Simulation summary

ScZr2Fe (space group P4mm, no. 99), Zr(Fe)× defect, 32-atom host supercell
functional: r2SCAN+rVV10
near-Fermi-level density of states (DOS, window half-width ≈ 0.4 eV): 1.062 states/eV per atom
spin polarization P close to the Fermi level: -10.24 %
total spin moment per cell: 4.386 μB
maximum spin magnetic moment on a single atom: 1.844 μB

HfSnTe4 (space group P3m1, no. 156)
functional: HSE06+D3(BJ)
near-Fermi-level density of states (DOS, window half-width ≈ 0.4 eV): 0.177 states/eV per atom

Mg6Sn5Bi (space group C2/m, no. 12), Ge(Sn) defect (site 3 of 3), site fraction 1/10
functional: HSE12
near-Fermi-level density of states (DOS, window half-width ≈ 0.4 eV): 0.341 states/eV per atom

Ta11CdS24 (space group P-62m, no. 189)
functional: rev-vdW-DF2
near-Fermi-level density of states (DOS, window half-width ≈ 0.4 eV): 0.472 states/eV per atom

Ba4Ga2O (space group P21/m, no. 11), Al(Ga) defect (7-fold site), site fraction 1/8
functional: r2SCAN
near-Fermi-level density of states (DOS, window half-width ≈ 0.4 eV): 0.711 states/eV per atom

Ca2AgC (space group Cmcm, no. 63)
functional: PBEsol
near-Fermi-level density of states (DOS, window half-width ≈ 0.4 eV): 0.639 states/eV per atom

famatinite-type Cu3SbSe4
functional: TM
near-Fermi-level density of states (DOS, window half-width ≈ 0.4 eV): 0.362 states/eV per atom

MnHfAs2 (space group P-3m1, no. 164), C(i)× defect, 32-atom host supercell
functional: r2SCAN
near-Fermi-level density of states (DOS, window half-width ≈ 0.4 eV): 0.343 states/eV per atom
spin polarization P close to the Fermi level: 3.53 %
maximum spin magnetic moment on a single atom: 4.180 μB

HfZrO (space group Cmmm)
functional: r2SCAN+D3(BJ)-ATM
near-Fermi-level density of states (DOS, window half-width ≈ 0.4 eV): 0.465 states/eV per atom
ΔE_mix vs. P42/mnm Zr2O and P42/mnm Hf2O: 1.174 meV atom⁻¹

CaMg5Sc4 (space group P4/mmm), Lu substituting for Sc (next to 8 Mg and 6 Sc), 1 in 16
functional: LDA
near-Fermi-level density of states (DOS, window half-width ≈ 0.4 eV): 1.105 states/eV per atom

WPtCu (space group P4/nmm), neutral H interstitial, 54-atom cell
functional: HISS
near-Fermi-level density of states (DOS, window half-width ≈ 0.4 eV): 0.244 states/eV per atom

Ti4AuGa3 (space group P4/mmm, no. 123), Sn(Ga) defect (site 2 of 2), site fraction 1/12
functional: r2SCAN
near-Fermi-level density of states (DOS, window half-width ≈ 0.4 eV): 0.716 states/eV per atom